Computed values

At the LAK on r2SCAN geometries level, the 24 Zn atoms in amorphous In-Zn mixed oxide with a molar In-to-Zn ratio of 2:1 (defect-free quenched configuration #4) (remark: such values missed their lab check; a learned potential made the glass) shows a mean absolute ⁶⁷Zn quadrupolar coupling constant C_Q over all sites of 20.0 MHz, an average absolute nuclear quadrupole coupling constant (C_Q) of ⁶⁷Zn for the 16 sites with 4-fold oxygen coordination of 19.3 MHz and an average absolute nuclear quadrupole coupling constant (C_Q) of ⁶⁷Zn for the 8 sites with 5-fold oxygen coordination of 21.4 MHz.